First-principles data

compound	symmetry	functional	maximum site-projected spin moment [Bohr magnetons]
rhombohedral AlTi3Mn2S8	R-3m, No. 166	HISS	4.489